1. rhombohedral Na$_3$Ag$_3$Sb$_2$ (sodium silver antimonide) [R$\bar{3}$m]: PBEsol+D3(BJ) (remark: doubtful: it includes the strain energy of another functional's geometry) E$_{form}$ -0.18 eV per atom
2. Cd5ZnSSe5 [R3]: PBEsol+D3 computed minimum vertical band gap 0.821 eV